Calculated properties

| crystal | space group | case | functional | remark | mean electron mass [m_e] | measured |
|---|---|---|---|---|---|---|
| CsGeBiCl6 | P312 | - | mBEEF | - | 0.95 | - |
| β-tridymite SiO2 | - | - | r2SCAN | - | 0.60 | SiO2 (amorphous): electron mass = 0.5 m_e (film, tunnelling effective mass, thermally grown thin oxide, Fowler-Nordheim tunnelling) |
| PdS2F2 | P-1 | - | r2SCAN+rVV10 | - | 0.70 | - |
| Li3SbS3 | R-3 | +1% biaxial strain in the (0001) plane | LDA | doubtful | 1.27 | - |
| Hf2SnS4Se2 | P3m1 | - | r2SCAN+D3(BJ) | - | 0.49 | - |
| Sr4TiGeO8 | Cmmm | lattice fixed to that of Sr4SiGeO8 | r2SCAN | doubtful | 1.62 | - |
| BeHg2SSe2 | Cmc21 | - | PBEsol | - | 0.06 | - |
| Rb2AgTlF6 | C2/m | +2% uniaxial deformation along [100] | PBEsol | - | 0.51 | - |
| Cs3KAg2As2 | Pm | - | PBEsol | doubtful | 0.40 | - |
| Pb2ScTaO6 | P4/mmm | - | r2SCAN | doubtful | 0.47 | - |
| Rb3TcO4 | I-42m | +1% uniaxial deformation along [100] | r2SCAN | - | 1.67 | - |
| C7H3ClN2O2 | P-1 | pressure: 3 GPa | r2SCAN+D3(BJ) | doubtful | 5.35 | - |
| CoTeBr | P21/m | - | SCAN | doubtful | 0.67 | - |
| CaHfNb2O8 | I-4m2 | - | PBEsol | - | 0.80 | - |
| ZrTiO4 | Pmmm | +2.4% uniaxial deformation along [010] | rSCAN | doubtful | 1.11 | - |
| Pb7S5Se2 | C2/m | - | LDA | doubtful: the gap is so narrow that the bands may be inverted | 0.11 | - |
| Ba2Ga2O5 | Ima2 | lattice fixed to that of Ba2In2O5 | SCAN | - | 0.20 | - |
| GeBi4Se7 | P-3m1 | - | rev-vdW-DF2 | doubtful: the gap is so narrow that the bands may be inverted | 0.12 | - |
| YSeF | C2/m | - | r2SCAN+D3(BJ) | - | 0.70 | - |
| CsSnF3 | R3c | - | LDA | - | 0.71 | - |
| LaBiH2I4 | C2/m | - | HSE06+D3(BJ) | - | 0.52 | - |
| Si3C4 | C2/m | - | PBEsol | - | 0.40 | - |
| CO | Pnma | pressure: 0.5 GPa | HSE06+D3 | - | 1.25 | - |
| Ca2MgS3 | P-3m1 | - | LDA+U | - | 0.43 | - |
| TlTaF8 | Amm2 | - | r2SCAN | - | 0.47 | - |
| C4O2Se4 | P21/c | +1.5% biaxial strain in the (010) plane, other dimensions held | r2SCAN+D4 | - | 2.45 | - |
| CuS2C2O6H6 | P-1 | - | PBEsol+SOC | doubtful | 3.64 | - |
| Ag3CuS2 | I41/a | -0.8% biaxial strain in the (001) plane | mTASK | doubtful: the result may have an error that comes from the set-up or the analysis | 0.56 | - |
| Sr2SiGeH12 | R-3m | (0001)-plane biaxial strain: +1.2% | r2SCAN | - | 0.32 | - |
| PbGe2Cl6 | C2/m | -3% uniaxial deformation along [100] | rev-vdW-DF2 | - | 0.51 | - |
| AuNCO | Cmcm | - | MS0 | - | 0.75 | - |
| Sr2BiTaO6 | C2/m | - | SCAN | - | 0.48 | - |